[r2SCAN] 3C-GaP, molybdenum at the gallium position, spin magnetic moments of 1 and 0 μB in charge states 0 and -1, respectively (remark: such energies were too low in their lab check): classical (Franck-Condon) emission energy for radiative electron capture at charge 0 = 0.62 eV, vertical optical ionization energy, electron to the conduction band, initial charge state -1 = 0.78 eV, photon energy of vertical emission on hole capture at charge -1, if radiative = 1.06 eV, vertical optical ionization energy, hole to the valence band, initial charge state 0 = 1.22 eV
[rev-vdW-DF2] Hf(NH3)Cp adsorbed on Hf/N-terminated HfN(100) (remark: some starts fell apart, so it may be short-lived): adsorbate net charge from Bader charge analysis = 0.27 e, Δφ on adsorption at 1.03 nm² per adsorbate = -0.40 eV, highest unscaled harmonic adsorbate frequency ω_max = 3320 cm⁻¹
[r2SCAN] O vacancy capturing one H in amorphous In-W-O (In:W = 14:1), In–H–In bridge in charge state -1, bonds of 1.80 and 2.02 Å, min. H···O separation 2.49 Å (remark: a learned potential made the glass; this method's wavenumbers just missed their lab check): maximum harmonic vibrational wavenumber of H = 1537 cm⁻¹, Bader atomic charge of H = -0.39 e
[rev-vdW-DF2] solid La(C11H20NO2)3 (C11H20NO2 has SMILES COCCN=C(C)C=C([O-])C(C)(C)C), molecular crystal, SG P21/c, 4 f.u./primitive cell, hypothetical packing modeled on the Gd analog: La-O bond length (avg.) = 2.519 angstrom, La-N bond length (avg.) = 2.656 angstrom, closest intermolecular O···H contact = 2.33 angstrom, closest intermolecular C···H contact = 2.63 angstrom, closest approach of hydrogen atoms in different molecules = 2.15 angstrom
[r2SCAN] a-InGaO (In:Ga = 2:1), 12 non-hydroxyl O atoms (those within 4 Å of the defect) at interstitial H (charge +1; as a hydroxyl; nearest metals In at 2.5 Å, In at 2.7 Å, Ga at 2.7 Å, In at 2.7 Å and In at 2.9 Å) (remark: not checked against measurements; a learned potential made the glass; without the cell's charged background, about 0.2 eV higher per unit of positive charge): mean O 1s binding energy shift in the initial-state approximation, relative to the same atoms without the defect = 0.15 eV
[LAK on r2SCAN geometries] a-In–Ga–Zn–O with cation ratio In:Ga:Zn = 1:4:1, O atom (bonded to 2 In and 2 Ga; 3.91 Å from the defect) at interstitial H (charge +1; as a hydroxyl; nearest metals Ga at 2.3 Å, Ga at 2.4 Å, Ga at 2.7 Å, Ga at 3.0 Å and Ga at 3.0 Å) (remark: such values missed their lab check; a learned potential made the glass): ¹⁷O C_Q = 3.94 MHz
[PBEsol on HSE06 geometries] monoclinic Ga2O3, technetium at the gallium position, charge +2, spin 1, on the Ga site with 6 O at a mean 2.00 Å, about C1 symmetry, nucleus: Ga with 6 O at 1.91 to 2.18 Å, 3.17 Å from the atom with the most spin (remark: the isotropic part lacks core polarization): gallium-69 contact hyperfine constant = 48.1 MHz, axial hyperfine coupling constant b of ⁶⁹Ga (with A∥ = a + 2b) = 1.68 MHz
[r2SCAN+rVV10 with HSE06 band edges] rock-salt PbSe, copper at the lead position, dopant-favourable growth limit, (Δμ_Cu, Δμ_Pb) = (-0.16, -1.11) eV with respect to the elements (remark: not checked against measurements): defect formation energy ΔHD,q (q = +1, EF = EV) = 1.55 eV, defect formation energy ΔHD,q (q = -1, EF = EV) = 0.87 eV, formation energy ΔEf with the Fermi level at the center of the bandgap = 0.51 eV
[HSE06] wurtzite GaN, indium at the gallium position complexed with iron at the gallium position, charge +1, spin 2, about Cs symmetry, nucleus: In with 4 N at 2.09 to 2.16 Å, part of the defect, 3.2 Å from the atom with the most spin: ¹¹⁵In nuclear quadrupole coupling constant = 147 MHz, η = 0.32, Voronoi spin population of the atom = 0.005 electrons, local s-channel spin population (PAW-sphere projection) = 0.005 electrons, Nd↑ − Nd↓ in the atom's PAW sphere = -0.002 electrons
[binary-encounter-Bethe (BEB) theory on G0W0 levels//ωB97X-D3(BJ)] gaseous MnH(CO)4, name: tetracarbonylhydridomanganese (remark: not checked against measurements): maximum total ionisation cross section by electron impact = 16.4 Å², E(σ_max) for electron-impact ionization = 95 eV
[r2SCAN+rVV10] otherwise H-terminated Si(001)-(2×1), reaction GeCl3* + H* → GeCl2* + HCl(g) (elimination from an adsorbed fragment; the group's Cl leaves with the other site's H) at neighbouring atoms of two dimers in one row (Ge-GeCl3 and Ge-H), 2.36 nm² surface cell (remark: so low a frequency is only rough): lower bound on the magnitude of the TS imaginary frequency = 126 cm⁻¹
[TASK on r2SCAN geometries] InSb (F-43m) with Be on 3.12% of the In sites (4.5×10²⁰ cm⁻³), periodic array of neutral dopants, at the undoped r2SCAN+rVV10 lattice, no spin-orbit coupling (remark: not checked against measurements): penetration of the Fermi level into the valence band of the impurity-free host with as many holes in a uniform negative background = 0.210 eV